Task: estimate the rev-vdW-DF2//r²SCAN+rVV10 result for the etch step (*NH)SiF3 + H2O(g) → *NH2 + SiF3(OH)(g) (H2O breaking the last Si-N back bond) on hydroxylated α-cristobalite SiO₂(101) (4.9 OH/nm², single silanols) (1.63 nm² cell) (remark: r2SCAN+rVV10 missed its lab check on barriers).
Answer: activation energy from the adsorbed state 1.27 eV, saddle-point energy relative to the separated-reactant asymptote 0.53 eV and reverse activation barrier with respect to the adsorbed final state 1.62 eV

Q: What does RPBE//r²SCAN+rVV10 give for the etch step (*Si)2GeCl2 + HCl(g) → (*Si)GeCl3 + *SiH (HCl breaking the Ge-Si back bond; once the site has reacted with 1 Cl2; Ge in place of the reacting Si atom) on Si(100)-(2×1) passivated with one Cl per dimer atom (two per dimer) (1.18 nm² cell) (remark: r2SCAN+rVV10 missed its lab check on barriers; a lower path may exist; includes the strain of a crowded layer)?
A: The activation energy from the adsorbed state is 2.15 eV, the saddle-point energy relative to the separated reactants is 2.02 eV and the reverse activation energy is 1.97 eV.